We ran PET-OMat-S (machine-learned potential) on Cd3PbSe4 in #221 (remark: without LO-TO splitting) and found that its highest phonon wavenumber at q = 0 (without LO–TO splitting) is 134 cm^-1.

When ordered Mg0.25Zn0.75O in #215 (uniaxial strain ∥ [001]: -1.5%) is calculated with rigid-ion Morse (force field), the cell volume per atom is 11.7 A^3/atom.

We ran PW91 on an isolated sheet of Ca2FeO3Cl (+1% in-plane biaxial strain) and found that its work function Φ is 4.69 eV.

When TiMoN2 in #187 (under biaxial strain of +2% in the (0001) plane) is calculated with CHGNet 0.3.0 (machine-learned potential), the E_strain is 9.634 meV per atom and the average in-plane stress (tensile positive) is 7.341 GPa.

When PtNiCu2 in #160 is calculated with EAM (force field), the cell volume per atom is 12.2 A^3/atom.

We ran PET-OMAD-S (machine-learned potential) on Ge4S2SeTe in #8 (uniaxial strain ∥ [001]: +3%) and found that its E_strain is 4.679 meV per atom and its longitudinal stress in uniaxial tension (+) or compression (−) is -1.108 GPa.

When InSbSTe2 in #6 is calculated with DFT (r2SCAN) (remark: doubtful: it includes the strain energy of another functional's geometry), the formation energy from the elements is -0.29 eV per atom.

When NbVN2 in Cm is calculated with rev-vdW-DF2, the DOS near E_F (about ±0.4 eV) is 0.178 states/eV per atom.

We ran PET-OMat-S (machine-learned potential) on FePb2TaO6 in #225 (uniaxial strain ∥ [001]: -1%) (remark: not the ground state) and found that its E_strain is 0.622 meV per atom and its longitudinal stress in uniaxial tension (+) or compression (−) is -1.645 GPa.

When Cs6CdZnBr10 in I-42m (+3% biaxial strain in the (001) plane) is calculated with DFT (PBE), the lattice parameter a is 10.19 Å, the c-axis lattice parameter is 15.33 Å, the ρ_calc is 3.705 g/cc, the mean nearest-neighbor separation is 3.047 Å, the shortest Br nearest-neighbour distance is 2.441 Å and the longest Br–X distance (X = first-shell neighbor) is 4.618 Å.

When Ag7CuNi4Sn4 in #6 (under biaxial strain of -2% in the (010) plane) is calculated with MACE-MPA-0 (machine-learned potential), the E_strain is 4.222 meV per atom and the average in-plane stress (tensile positive) is -2.133 GPa.

We ran DFT (PBE) on VMnP in P4/nmm (+3% biaxial strain in the (110) plane) (remark: doubtful) and found that its calculated electronic band gap is 0.00 eV.

When an isolated sheet of ZrSeTe (uniaxial strain of +1% in the sheet plane, transverse to the shortest primitive vector) is calculated with WC, the DOS near E_F (about ±0.2 eV) is 0.260 states/eV per atom.

When tetradymite-type Sb2SeTe2 in R-3m (+1.2% uniaxial strain along [0001]) is calculated with PBE+D3(BJ), the E_strain is 0.442 meV per atom and the longitudinal stress in uniaxial tension (+) or compression (−) is 0.408 GPa.

When Pd2Si in #225 ((001)-plane biaxial strain: +1.5%, cell clamped out of plane) is calculated with DFT (PBEsol), the DOS near E_F (about ±0.2 eV) is 0.563 states/eV per atom, the mean carrier speed at the Fermi energy is 5.727 10⁵ m/s, the E_strain is 6.535 meV per atom and the average in-plane stress (tensile positive) is 4.627 GPa.

We ran DFT (r2SCAN) on InGa3Al2N6 in #8 ((001)-plane biaxial strain: +2%, cell clamped out of plane) and found that its calculated electronic band gap is 1.93 eV.